DFT results

- BaGa$_{2}$O$_{3}$S [#44]: r²SCANh magnetization M 0.00 μ_B/atom
- Ca$_{2}$La$_{2}$MgTi$_{3}$O$_{12}$ [#2]: r²SCAN+rVV10 magnetization M 0.00 μ_B/atom
- K2TiSi3O9 [R3]: r²SCAN+rVV10 magnetization M 0.00 μ_B/atom
- BaAuIn2Sn [I4mm]: r²SCAN+rVV10 magnetization M 0.00 μ_B/atom
- La3Nb2N6 [I4/mmm]: optB86b-vdW magnetization M 0.00 μ_B/atom
- CsErHgSe3 [Cmcm]: HSEsol (remark: 4f moments left out) magnetization M 0.00 μ_B/atom
- La$_{2}$GaAs [#63]: r2SCAN meta-GGA magnetization M 0.00 μ_B/atom
- Hg$_{2}$GeSiAs$_{4}$ [#82]: r2SCAN meta-GGA magnetization M 0.00 μ_B/atom
- BaCaPb [#62]: HSE06+D3 magnetization M 0.00 μ_B/atom
- Sr2MgGe2O7 [P-421m]: HSE06 hybrid DFT magnetization M 0.00 μ_B/atom
- MgSb$_{3}$O$_{6}$ [#148]: r²SCAN+rVV10 magnetization M 0.00 μ_B/atom
- Cd$_{2}$SbAs$_{2}$I [#15]: r²SCAN+rVV10 magnetization M 0.00 μ_B/atom